DFT results

formula & symmetry & system & functional & electronic DOS in a window of about ±0.2 eV centered on the Fermi energy [states/eV per atom] \\
\hline
As1 Cu2 & P4/nmm & (100) facet, t$_{film}$ = 7.5 Å & DFT-r2SCAN & 0.510 \\
Co1 Ge1 Ni1 Si1 & Pmc2$_{1}$ & (110) facet, t$_{film}$ = 8.4 Å & DFT (LDA) & 0.561 \\
Ag2CuSb & Pmn21 & - & PBE+D4 & 0.236 \\
WC-type tantalum mononitride & - & (11-20) facet, t$_{film}$ = 7.3 Å & DFT-r2SCAN & 0.487 \\